First-principles data

Crystal	Space group	System	Functional	Remark	Result
TlNiInF6	P312	-	TPSS	-	magnetization M 0.2 μB per atom
MgBe3Se4	P-43m	+3% biaxial strain in the (001) plane	hybrid DFT (HSE06)	-	ρ_calc 3.857 g/cc; ⟨dNN⟩ 2.315 Å; minimum distance from Be to its nearest neighbors 2.283 Å; longest center-to-vertex distance in the Be coordination polyhedron 2.301 Å; out-of-plane strain ε⊥ for the (001) orientation -2.988 %
Au2ZnSnS4	I-42m	-	DFT (PBEsol)	-	power reflection coefficient at 589 nm 25.44 %; 589 nm refractive index 2.874; absorption index k at 589 nm 0.641; 193 nm refractive index 2.165; absorption index k at 193 nm 1.736
Ca3HfTiO7 (calcium hafnium titanium oxide)	I4mm	-	DFT (PBEsol)	-	formation enthalpy -3.2 eV/atom
PdAl2	Fm-3m	at 8 GPa	DFT (r2SCAN)	-	V/N 16 Å³/atom
Cu-Ag-Al compound Cu4AgAl5	P4/mmm	-1.2% uniaxial strain along [110]	PET-OMAD-S (machine-learned potential)	-	E(ε) − E(0) 0.621 meV/atom; uniaxial normal stress (compression negative) -1.031 GPa
Ni2CoGaO6 (nickel cobalt gallium oxide)	R3	+1% biaxial strain in the (0001) plane	DFT (r2SCAN)	-	V/N 9 Å³/atom
Fe-Co-Pt-Rh compound FeCo4Pt6Rh	Pmm2	-	hybrid DFT (HSE06)	doubtful	formation enthalpy -0.4 eV/atom
Mn-Pd-In compound MnPd6In	I4mm	-	DFT (r2SCAN)	-	magnetization M 0.6 μB per atom
SbBTe	R-3m	-	hybrid DFT (HSE06)	-	theoretical bandgap 0.0 eV
CdZrSi2O7	C2	-	DFT (PBEsol)	-	theoretical bandgap 3.6 eV
NbMoSeTe3	P-6m2	-1.5% uniaxial strain along [1-100]	r2SCAN+rVV10	-	average Poisson strain 0.414 %
W3Pt	Pm-3n	-	hybrid DFT (HSE06)	-	electronic DOS in a window of about ±0.2 eV centered on the Fermi energy 0.763 states/eV per atom; Hill-averaged shear modulus GH 97.52 GPa; VRH-averaged elastic modulus E 266.0 GPa; elastic modulus C11 628.2 GPa; elastic modulus C12 174.6 GPa; elastic modulus C44 50.89 GPa
HfV2N (hafnium vanadium nitride)	Cmmm	-	r2SCAN+rVV10	-	electronic DOS in a window of about ±0.2 eV centered on the Fermi energy 0.937 states/eV per atom; mean Fermi speed 2.106 10⁵ m/s
CuSn2Sb3 (copper tin antimonide)	Cm	-0.5% biaxial strain in the (001) plane	vdW-DF	-	electronic DOS in a window of about ±0.4 eV centered on the Fermi energy 0.221 states/eV per atom
RuNi6Cu	P4/mmm	-	HSE12	doubtful: it relaxed to a cell whose proportions differ from the given one's by over 8%	V/N 12 Å³/atom
Cs2Ag2ZrSe4 (cesium silver zirconium selenide)	P1	-	DFT (PBEsol)	-	V/N 32 Å³/atom
Hg3Zn5S6Se2	P3m1	+1.6% biaxial strain in the (0001) plane, other dimensions held	AM05	doubtful: the gap is so narrow that the bands may be crossed or inverted	theoretical bandgap 0.0 eV
Ga3AlNP3	Amm2	-	GFN1-xTB (tight binding)	-	Hill-averaged shear modulus GH 37.28 GPa; VRH-averaged elastic modulus E 95.19 GPa; Poisson's ratio (Voigt–Reuss–Hill average) 0.277; Vickers hardness predicted by an empirical model 5.629 GPa; longitudinal sound velocity vl (polycrystalline) 5.812 km s⁻¹; transverse wave speed cT in a polycrystalline solid 3.229 km s⁻¹
C10H10O2S2	C2/c	-	r2SCAN+rVV10	-	orientationally averaged effective hole mass (harmonic average) 3.432 mₑ
TiRuSi (titanium ruthenium silicide)	Pnma	-1.5% biaxial strain in the (001) plane	CHGNet 0.3.0 (machine-learned potential)	-	E(ε) − E(0) 1.560 meV/atom; mean in-plane stress σ∥ (positive = tensile) -0.965 GPa
Cu2FeAlO4 (copper iron aluminum oxide)	P-3m1	+3% biaxial strain in the (10-10) plane	DFT (PBEsol)	-	unit-cell edge length c 11.72 Å; ρ_calc 5.611 g/cc; ⟨dNN⟩ 1.891 Å; minimum distance from Fe to its nearest neighbors 1.928 Å; longest center-to-vertex distance in the Fe coordination polyhedron 1.946 Å; out-of-plane strain ε⊥ for the (10-10) orientation -2.618 %
GdCoGe3 (gadolinium cobalt germanide)	Cmmm	-	DFT (PBEsol)	-	Poisson's ratio (Voigt–Reuss–Hill average) 0.264; longitudinal sound velocity vl (polycrystalline) 4.842 km s⁻¹; transverse wave speed cT in a polycrystalline solid 2.743 km s⁻¹; ΘD (elastic) 348.3 K
MgZn5Se6 (magnesium zinc selenide)	R32	-	MACE-MPA-0 (machine-learned potential)	-	lowest ω_opt(Γ) (< 0 if imaginary) -134.8 1/cm
C12H10Cl2ZnN2O4	P-1	-1.5% uniaxial strain along [100]	DFT (LDA)	-	theoretical bandgap 2.0 eV
MgVF6 (magnesium vanadium fluoride)	C2/m	C2/m order with 56% unlike pairs	hybrid DFT (HSE06)	-	largest local spin magnetic moment μ_spin 0.823 Bohr magnetons; total energy with respect to the C2/m configuration with 100% unlike-atom pairs 80.65 meV/atom
Sr-Ru-Pd-Zn compound Sr2RuPdZn	Imm2	-	WC	-	electronic DOS in a window of about ±0.2 eV centered on the Fermi energy 0.630 states/eV per atom
Tl3AsS3	R3m	+1.6% biaxial strain in the (0001) plane, other dimensions held	DFT (PBEsol)	-	E(ε) − E(0) 1.863 meV/atom; mean in-plane stress σ∥ (positive = tensile) 0.744 GPa
CoCu4In3	P3m1	-	SCAN+rVV10	-	electronic DOS in a window of about ±0.2 eV centered on the Fermi energy 0.439 states/eV per atom; DOS spin polarization near EF -33.16 %; largest local spin magnetic moment μ_spin 1.994 Bohr magnetons
Ti8Al4CN3	P-3m1	-1% uniaxial strain along [1-100]	DFT (r2SCAN)	-	V/N 13 Å³/atom
Ca2FeO3Cl	P4/nmm	+2% biaxial strain in the (001) plane	SevenNet-l3i5 (machine-learned potential)	-	E(ε) − E(0) 6.726 meV/atom; mean in-plane stress σ∥ (positive = tensile) 3.565 GPa
BaSr2Mg3O6 (barium strontium magnesium oxide)	C2	-	HSE06+BSE	-	refractive index n at 589 nm with electron-hole interaction 1.940